formula	space group	case	functional	result
Eu2CBi	Cc	-	r2SCAN+rVV10	max. atomic moment 6.79 Bohr magnetons; saturation magnetic polarisation J$_s$ 1.53 T; abs(P(E$_F$)) 100 %; E(lowest non-FM order) − E(FM) 7 meV per magnetic atom
Rb$_{11}$SbTe$_4$	I4/m, No. 87	-	HSE06 hybrid DFT	calculated electronic band gap 1.25 eV
KSc$_{30}$Se$_{45}$	C2/m, No. 12	-	r2SCAN meta-GGA	compression modulus 18 GPa
B$_{15}$Cu$_{16}$S$_{32}$Tl	P$\bar{4}$, No. 81	-	r2SCANh	atomic volume 14.5 Å^3/atom
ZnCl2	P42/mnm	-	r2SCAN+rVV10	electron effective mass 0.38 m_0
NiZr$_3$	Cmcm, No. 63	(0 2 3) facet, nonmagnetic calculation	r2SCAN meta-GGA	surface energy γ 1.83 J m-2
Al$_2$C$_{35}$OSi$_{34}$	Pmm2, No. 25	-	r2SCAN meta-GGA	ΔH$_f$ -0.34 eV atom⁻¹
Fe2Co3Ga	P-3m1	-	r2SCAN meta-GGA	ΔH$_f$ -0.24 eV atom⁻¹